Relaxed structures from a DFT study of the Se vacancy at the Zn core of the 30° Shockley partial in ZnSe (F-43m)

They can include metastable forms and reference structures, such as a clean host or a free molecule. Learned potentials proposed many of the starting structures, and made any amorphous part.

The defect in the perfect supercell (Se287Zn288), relaxed in r2SCAN:
575
Lattice="20.8208 -19.63 0 20.8208 19.63 0 0 0 16.0279" pbc="T T T"
Se 20.823 -17.177 -0.001
Se 16.193 -13.908 0
Zn 18.507 -13.087 -0.002
Se 37.008 -4.099 0.012
Se 25.45 -0.821 0.001
Se 39.33 -0.818 0.001
Zn 0.008 0.001 -0.002
Zn 27.764 -0.008 -0.001
Zn 34.721 -0.004 0.036
Se 27.763 2.445 0.003
Se 34.702 2.444 0.002
Zn 23.136 3.269 -0.001
Zn 37.015 3.271 0.004
Se 30.078 5.706 -0.001
Zn 25.45 6.537 -0.001
Zn 32.388 6.534 -0.002
Zn 27.764 9.806 -0.002
Zn 18.523 16.36 0.001
Zn 32.185 -3.165 0.305
Zn 33.558 -6.58 1.923
Se 15.003 9.062 1.937
Zn 19.671 -16.354 2.003
Se 19.666 -13.903 2.002
Se 26.606 -13.904 1.998
Zn 15.038 -13.088 2.004
Zn 21.981 -13.085 2
Se 15.037 -10.635 2.002
Se 21.977 -10.632 2
Se 28.916 -10.63 1.995
Zn 17.35 -9.814 2.001
Zn 24.292 -9.815 1.998
Zn 31.229 -9.808 1.991
Se 10.412 -7.367 2.001
Se 17.349 -7.36 2.001
Se 24.29 -7.362 1.999
Se 31.229 -7.355 1.993
Zn 26.606 -6.551 1.998
Zn 12.724 -6.544 2.001
Zn 19.663 -6.541 2.001
Se 5.786 -4.095 2.001
Se 12.725 -4.089 2
Se 19.664 -4.086 2.001
Se 26.593 -4.095 2.006
Se 33.559 -4.099 2.02
Zn 8.1 -3.273 2.001
Zn 15.038 -3.267 2
Zn 21.979 -3.271 2.002
Zn 28.896 -3.278 2.022
Zn 35.863 -3.238 2.013
Se 1.159 -0.82 2.002
Se 8.1 -0.818 2
Se 15.038 -0.812 1.999
Se 21.979 -0.817 2.002
Se 28.921 -0.824 2.01
Se 35.871 -0.802 2.027
Zn 3.475 -0.001 2.001
Zn 10.413 0.007 1.999
Zn 17.351 0.009 2
Zn 24.294 -0.003 2.006
Zn 31.227 0.005 2.03
Zn 38.191 0.01 2.011
Se 31.235 2.449 2.01
Se 3.473 2.453 2.001
Se 10.413 2.461 1.997
Se 17.349 2.464 1.996
Se 24.294 2.451 2.004
Se 38.176 2.458 2.006
Zn 5.787 3.273 1.999
Zn 12.725 3.289 1.995
Zn 19.665 3.275 1.999
Zn 26.608 3.264 2.008
Zn 33.548 3.268 2.009
Se 12.722 5.745 1.99
Se 19.663 5.729 1.995
Se 26.607 5.718 2.004
Se 33.547 5.72 2.004
Zn 8.099 6.548 1.996
Zn 21.978 6.541 2
Zn 28.923 6.529 2.004
Zn 15.023 6.599 1.973
Se 21.978 8.996 1.996
Se 28.921 8.985 2.002
Zn 17.331 9.824 1.983
Zn 24.293 9.809 2.001
Zn 31.232 9.809 2.002
Se 17.328 12.281 1.969
Se 24.292 12.264 1.999
Zn 19.649 13.081 1.985
Zn 26.607 13.08 2.002
Se 19.663 15.538 2.002
Zn 21.981 16.357 2
Se 20.824 -17.176 4.006
Zn 23.139 -16.358 4.005
Se 16.195 -13.904 4.007
Se 23.135 -13.905 4.004
Zn 18.509 -13.085 4.006
Zn 25.45 -13.086 4.002
Se 11.568 -10.639 4.006
Se 18.507 -10.632 4.005
Se 25.447 -10.633 4.002
Zn 13.88 -9.816 4.006
Zn 20.821 -9.813 4.003
Zn 27.762 -9.816 4.001
Se 13.88 -7.362 4.005
Se 20.82 -7.359 4.004
Se 27.761 -7.362 4.002
Zn 9.255 -6.548 4.005
Zn 16.193 -6.54 4.004
Zn 23.135 -6.544 4.004
Zn 30.076 -6.55 4.001
Se 9.256 -4.094 4.004
Se 16.195 -4.086 4.004
Se 23.134 -4.09 4.007
Se 30.076 -4.092 4.011
Se 37.011 -4.089 3.999
Zn 4.629 -3.276 4.004
Zn 11.568 -3.27 4.003
Zn 18.509 -3.266 4.005
Zn 25.447 -3.274 4.017
Zn 32.387 -3.276 4.049
Se 4.629 -0.821 4.005
Se 11.569 -0.816 4.002
Se 18.508 -0.811 4.004
Se 25.452 -0.821 4.011
Se 32.391 -0.822 4.025
Se 39.335 -0.818 4.012
Zn 0.008 0.001 4.008
Zn 6.943 -0.001 4.004
Zn 13.881 0.009 4.001
Zn 20.824 0.002 4.007
Zn 27.767 -0.008 4.021
Zn 34.698 0.007 4.033
Se 27.766 2.446 4.013
Se 6.942 2.453 4.003
Se 13.879 2.464 3.998
Se 20.822 2.456 4.004
Se 34.704 2.456 4.014
Zn 9.255 3.275 4.002
Zn 16.189 3.294 3.993
Zn 23.138 3.268 4.009
Zn 30.079 3.261 4.024
Zn 37.018 3.274 4.012
Se 9.253 5.728 4
Se 23.136 5.723 4.004
Se 30.079 5.714 4.012
Se 16.181 5.752 3.978
Zn 25.452 6.535 4.009
Zn 32.39 6.537 4.01
Zn 11.566 6.551 3.998
Zn 18.5 6.551 3.994
Se 11.565 9.003 3.994
Se 18.497 9.006 3.985
Se 25.45 8.99 4.005
Zn 13.878 9.825 3.978
Zn 20.813 9.814 3.995
Zn 27.765 9.802 4.008
Se 13.869 12.281 3.964
Se 20.812 12.269 3.991
Se 27.763 12.258 4.005
Zn 16.184 13.081 3.986
Zn 23.129 13.082 3.999
Se 23.134 15.537 4.003
Zn 18.506 16.359 4.006
Zn 19.667 -16.357 6.01
Se 19.665 -13.905 6.009
Se 26.604 -13.906 6.006
Zn 15.038 -13.088 6.012
Zn 21.979 -13.086 6.008
Se 15.037 -10.634 6.009
Se 21.977 -10.632 6.007
Se 28.917 -10.633 6.004
Zn 17.35 -9.813 6.008
Zn 24.291 -9.815 6.006
Se 10.411 -7.368 6.009
Se 17.35 -7.359 6.008
Se 24.291 -7.361 6.007
Se 31.228 -7.362 6.004
Zn 12.723 -6.544 6.008
Zn 19.663 -6.54 6.007
Zn 26.607 -6.547 6.009
Zn 33.54 -6.548 5.983
Se 5.785 -4.096 6.007
Se 12.724 -4.09 6.007
Se 19.666 -4.085 6.009
Se 26.61 -4.093 6.015
Se 33.544 -4.093 6.04
Zn 8.099 -3.275 6.007
Zn 15.037 -3.267 6.007
Zn 21.983 -3.271 6.014
Zn 28.926 -3.281 6.03
Zn 35.855 -3.277 6.011
Se 1.16 -0.82 6.011
Se 8.099 -0.821 6.007
Se 15.037 -0.812 6.005
Se 21.983 -0.817 6.011
Se 28.925 -0.827 6.024
Se 35.863 -0.822 6.019
Zn 3.475 -0.002 6.009
Zn 10.412 0.001 6.006
Zn 17.348 0.013 6.005
Zn 24.3 -0.005 6.019
Zn 31.238 -0.015 6.048
Zn 38.174 0.001 6.014
Se 24.296 2.45 6.013
Se 31.238 2.438 6.026
Se 3.472 2.452 6.008
Se 10.411 2.454 6.005
Se 17.344 2.469 6
Se 38.174 2.453 6.013
Zn 5.786 3.272 6.007
Zn 12.723 3.278 6.004
Zn 19.661 3.277 6.004
Zn 26.613 3.26 6.022
Zn 33.547 3.268 6.021
Se 12.721 5.73 6.001
Se 19.658 5.731 5.999
Se 26.609 5.715 6.014
Se 33.546 5.721 6.014
Zn 8.098 6.545 6.005
Zn 21.974 6.543 6.005
Zn 28.926 6.522 6.024
Zn 15.034 6.551 5.995
Se 15.031 9.004 5.985
Se 21.972 8.997 6
Se 28.922 8.979 6.013
Zn 10.411 9.815 6.001
Zn 17.344 9.816 5.994
Zn 24.288 9.81 6.006
Zn 31.232 9.807 6.011
Se 17.346 12.272 5.989
Se 24.288 12.264 6.003
Zn 19.66 13.083 5.999
Zn 26.604 13.079 6.006
Se 19.664 15.539 6.005
Zn 21.978 16.356 6.006
Se 20.822 -17.178 8.013
Zn 23.137 -16.359 8.012
Se 16.194 -13.908 8.014
Se 23.134 -13.906 8.011
Zn 18.507 -13.087 8.012
Zn 25.449 -13.087 8.01
Se 11.567 -10.645 8.015
Se 18.506 -10.633 8.012
Se 25.446 -10.634 8.009
Zn 13.879 -9.82 8.014
Zn 20.82 -9.814 8.011
Zn 27.761 -9.816 8.01
Se 13.879 -7.365 8.012
Se 20.819 -7.36 8.01
Se 27.763 -7.364 8.009
Zn 30.083 -6.554 8.024
Zn 9.254 -6.548 8.012
Zn 16.192 -6.542 8.011
Zn 23.134 -6.543 8.01
Se 9.255 -4.094 8.011
Se 16.193 -4.087 8.011
Se 23.145 -4.089 8.015
Se 30.083 -4.1 8.027
Se 37.015 -4.094 8.009
Zn 4.63 -3.276 8.01
Zn 11.568 -3.271 8.011
Zn 18.506 -3.265 8.01
Zn 25.466 -3.278 8.029
Se 4.63 -0.822 8.012
Se 11.568 -0.817 8.01
Se 18.505 -0.81 8.008
Se 25.461 -0.823 8.022
Se 32.399 -0.841 8.046
Se 39.33 -0.82 8.015
Zn 0.003 -0.001 8.013
Zn 6.943 -0.001 8.011
Zn 13.88 0.006 8.01
Zn 20.821 0.003 8.011
Zn 27.782 -0.017 8.04
Zn 34.702 -0.009 8.026
Se 27.771 2.438 8.026
Se 34.704 2.445 8.021
Se 6.942 2.452 8.01
Se 13.879 2.46 8.009
Se 20.819 2.457 8.008
Zn 9.255 3.273 8.009
Zn 16.19 3.285 8.008
Zn 23.134 3.27 8.013
Zn 37.014 3.269 8.015
Se 9.253 5.725 8.008
Se 16.185 5.74 8.007
Se 23.132 5.724 8.009
Se 30.083 5.689 8.027
Zn 11.565 6.549 8.007
Zn 18.502 6.547 8.005
Zn 25.448 6.537 8.014
Zn 32.387 6.53 8.021
Se 11.564 9 8.005
Se 18.501 9.001 8
Se 25.447 8.992 8.01
Zn 13.878 9.813 7.997
Zn 20.816 9.813 8.005
Zn 27.762 9.805 8.013
Se 13.88 12.263 7.979
Se 20.818 12.268 8.003
Se 27.761 12.26 8.011
Zn 16.187 13.08 7.996
Zn 23.133 13.082 8.008
Se 23.137 15.537 8.008
Zn 18.504 16.357 8.007
Zn 32.4 -3.296 8.086
Zn 30.095 3.225 8.053
Zn 19.665 -16.36 10.016
Se 19.663 -13.907 10.016
Se 26.605 -13.905 10.013
Zn 15.033 -13.097 10.018
Zn 21.978 -13.087 10.015
Se 15.035 -10.642 10.017
Se 21.976 -10.634 10.014
Se 28.918 -10.632 10.01
Zn 17.347 -9.817 10.015
Zn 24.291 -9.816 10.013
Zn 31.23 -9.796 10.009
Se 10.41 -7.368 10.015
Se 17.348 -7.363 10.014
Se 24.288 -7.362 10.012
Se 31.238 -7.353 10.022
Zn 12.723 -6.545 10.015
Zn 19.662 -6.542 10.013
Zn 26.603 -6.545 10.011
Zn 33.575 -6.541 9.994
Se 5.785 -4.094 10.015
Se 12.724 -4.091 10.015
Se 19.663 -4.087 10.013
Se 26.633 -4.093 10.028
Zn 8.099 -3.274 10.015
Zn 15.037 -3.268 10.014
Zn 21.979 -3.272 10.014
Zn 35.806 -3.281 9.984
Se 1.159 -0.82 10.016
Se 8.099 -0.819 10.015
Se 15.037 -0.814 10.014
Se 21.978 -0.818 10.015
Se 28.94 -0.842 10.043
Se 35.859 -0.828 10.025
Zn 3.474 -0.001 10.015
Zn 10.412 0.004 10.014
Zn 17.349 0.009 10.013
Zn 24.294 -0.004 10.019
Zn 38.167 -0.004 10.016
Se 38.172 2.448 10.017
Se 3.472 2.452 10.015
Se 10.412 2.457 10.014
Se 17.346 2.463 10.012
Se 24.291 2.45 10.017
Zn 33.537 3.248 10.028
Zn 5.787 3.272 10.014
Zn 12.724 3.282 10.013
Zn 19.662 3.275 10.012
Zn 26.607 3.262 10.023
Se 12.722 5.735 10.012
Se 19.66 5.729 10.009
Se 26.605 5.717 10.017
Se 33.544 5.704 10.022
Zn 8.099 6.547 10.011
Zn 21.975 6.542 10.012
Zn 28.922 6.527 10.02
Zn 15.03 6.57 10.013
Se 15.022 9.024 10.018
Se 21.975 8.997 10.009
Se 28.919 8.983 10.016
Zn 17.341 9.816 10.004
Zn 24.29 9.81 10.013
Zn 31.231 9.807 10.017
Se 17.347 12.271 10.003
Se 24.291 12.265 10.012
Zn 19.66 13.079 10.009
Zn 26.606 13.081 10.014
Se 19.671 15.536 10.005
Zn 21.985 16.357 10.012
Se 33.529 -4.103 10.101
Zn 28.971 -3.298 10.066
Zn 31.291 -0.125 10.126
Se 31.251 2.366 10.053
Se 20.822 -17.179 12.02
Zn 23.137 -16.36 12.019
Se 16.189 -13.92 12.021
Se 23.134 -13.907 12.018
Zn 18.502 -13.093 12.018
Zn 25.449 -13.088 12.017
Se 11.567 -10.645 12.02
Se 18.503 -10.639 12.018
Se 25.445 -10.636 12.016
Zn 13.879 -9.82 12.019
Zn 20.817 -9.817 12.017
Zn 27.761 -9.819 12.015
Se 13.879 -7.366 12.018
Se 20.817 -7.363 12.017
Se 27.748 -7.37 12.012
Zn 9.255 -6.547 12.018
Zn 16.192 -6.543 12.018
Zn 23.132 -6.546 12.016
Zn 30.052 -6.539 12.038
Se 9.255 -4.093 12.018
Se 16.193 -4.089 12.017
Se 23.135 -4.091 12.018
Se 30.163 -4.101 12.049
Se 37.027 -4.114 11.972
Zn 4.631 -3.274 12.019
Zn 11.568 -3.27 12.018
Zn 18.507 -3.268 12.017
Zn 25.452 -3.28 12.017
Se 4.63 -0.82 12.019
Se 11.569 -0.816 12.018
Se 18.506 -0.813 12.017
Se 25.449 -0.824 12.023
Se 39.329 -0.822 12.021
Zn 0.005 -0.001 12.02
Zn 6.944 0.002 12.018
Zn 13.881 0.008 12.017
Zn 20.821 0.001 12.018
Zn 27.765 -0.013 12.026
Zn 34.632 -0.042 12.003
Se 27.764 2.443 12.025
Se 34.696 2.415 12.026
Se 6.944 2.456 12.017
Se 13.88 2.462 12.016
Se 20.819 2.455 12.016
Zn 30.085 3.245 12.022
Zn 9.257 3.281 12.017
Zn 16.191 3.288 12.016
Zn 23.134 3.269 12.019
Zn 37.004 3.254 12.017
Se 9.256 5.734 12.015
Se 16.187 5.743 12.016
Se 23.134 5.724 12.016
Se 30.078 5.702 12.022
Zn 18.504 6.549 12.013
Zn 25.448 6.538 12.02
Zn 32.387 6.531 12.021
Zn 11.567 6.566 12.014
Se 11.565 9.016 12.011
Se 18.504 9.002 12.008
Se 25.448 8.992 12.017
Zn 20.818 9.813 12.013
Zn 27.763 9.806 12.019
Zn 13.861 9.886 12.022
Se 13.836 12.335 12.048
Se 20.82 12.268 12.014
Se 27.762 12.261 12.018
Zn 16.155 13.038 12.006
Zn 23.135 13.083 12.016
Se 23.136 15.538 12.018
Zn 18.53 16.355 12.004
Se 32.436 -1.077 12.105
Zn 32.686 -3.757 12.525
Zn 33.422 -5.839 13.795
Zn 19.667 -16.359 14.023
Se 19.662 -13.907 14.022
Se 26.614 -13.897 14.02
Zn 15.035 -13.094 14.022
Zn 21.977 -13.088 14.021
Se 15.035 -10.64 14.022
Se 21.974 -10.635 14.021
Se 28.937 -10.609 14.016
Zn 17.348 -9.817 14.021
Zn 24.289 -9.817 14.018
Zn 31.251 -9.743 14.007
Se 10.411 -7.367 14.022
Se 17.348 -7.363 14.021
Se 24.285 -7.363 14.02
Se 31.291 -7.294 14
Zn 26.602 -6.55 14.013
Zn 12.723 -6.545 14.021
Zn 19.662 -6.543 14.02
Se 5.787 -4.094 14.022
Se 12.725 -4.09 14.021
Se 19.663 -4.088 14.021
Se 26.605 -4.095 14.023
Zn 8.1 -3.272 14.022
Zn 15.037 -3.268 14.021
Zn 21.978 -3.272 14.021
Zn 28.92 -3.283 13.963
Zn 36.191 -3.173 13.992
Se 1.161 -0.819 14.023
Se 8.1 -0.818 14.021
Se 15.037 -0.813 14.02
Se 21.977 -0.818 14.022
Se 28.922 -0.829 14.029
Se 35.846 -0.808 14.027
Zn 3.477 0.001 14.022
Zn 10.413 0.006 14.021
Zn 17.35 0.009 14.021
Zn 24.292 -0.004 14.024
Zn 31.249 -0.046 13.958
Zn 38.186 0.008 14.024
Se 31.238 2.412 14.025
Se 3.476 2.455 14.022
Se 10.413 2.461 14.02
Se 17.348 2.464 14.019
Se 24.291 2.45 14.024
Se 38.17 2.452 14.025
Zn 5.791 3.279 14.021
Zn 12.725 3.288 14.019
Zn 19.663 3.275 14.02
Zn 26.606 3.264 14.024
Zn 33.54 3.254 14.019
Se 12.723 5.742 14.016
Se 19.663 5.729 14.017
Se 26.605 5.718 14.024
Se 33.545 5.708 14.025
Zn 21.977 6.542 14.02
Zn 28.921 6.529 14.023
Zn 8.107 6.567 14.018
Zn 15.03 6.579 14.017
Se 15.026 9.035 14.01
Se 21.977 8.996 14.017
Se 28.92 8.985 14.022
Zn 17.346 9.822 14.011
Zn 24.292 9.81 14.021
Zn 31.231 9.808 14.022
Se 17.345 12.276 14.012
Se 24.292 12.265 14.02
Zn 19.659 13.081 14.016
Zn 26.607 13.081 14.022
Se 19.663 15.54 14.02
Zn 21.982 16.358 14.022
Se 13.776 12.444 15.838
Zn 23.139 -16.358 16.025
Se 23.136 -13.905 16.024
Zn 25.451 -13.086 16.022
Se 11.568 -10.642 16.026
Se 18.505 -10.634 16.025
Se 25.448 -10.633 16.021
Zn 13.88 -9.818 16.025
Zn 20.82 -9.815 16.024
Zn 27.763 -9.814 16.015
Se 13.88 -7.364 16.025
Se 20.817 -7.361 16.025
Se 27.759 -7.361 16.02
Zn 30.09 -6.593 15.986
Zn 9.255 -6.547 16.025
Zn 16.193 -6.542 16.025
Zn 23.132 -6.544 16.024
Se 9.256 -4.092 16.025
Se 16.194 -4.088 16.024
Se 23.134 -4.09 16.025
Se 30.028 -4.115 16.018
Zn 4.631 -3.274 16.025
Zn 11.569 -3.269 16.025
Zn 18.507 -3.268 16.024
Zn 25.448 -3.274 16.022
Se 4.631 -0.819 16.026
Se 11.569 -0.815 16.024
Se 18.507 -0.813 16.024
Se 32.396 -0.806 16.026
Zn 6.946 0.004 16.025
Zn 13.882 0.009 16.023
Zn 20.822 0.001 16.026
Se 6.946 2.458 16.024
Se 13.881 2.464 16.021
Se 20.821 2.455 16.024
Zn 30.078 3.249 16.023
Zn 9.259 3.286 16.022
Zn 16.192 3.29 16.021
Se 9.261 5.74 16.02
Se 16.189 5.746 16.015
Se 23.135 5.723 16.024
Zn 11.572 6.579 16.015
Zn 18.506 6.55 16.019
Se 11.568 9.035 16.009
Se 18.504 9.004 16.016
Se 25.449 8.992 16.025
Zn 20.819 9.812 16.02
Zn 13.843 9.969 15.955
Se 20.82 12.268 16.018
Se 27.763 12.261 16.025
Zn 16.123 13.05 15.998
Zn 23.135 13.083 16.024
Se 23.136 15.538 16.025
